DFT results

## Fe3TlGe2 in P6/mmm, #191
PBEsol+DMFT results
remark: not the ground state
largest persistent d-electron local moment in the paramagnet: 1.197 μB
largest unscreened (instantaneous) d-shell local moment: 2.000 μB
quasiparticle mass enhancement: 3.030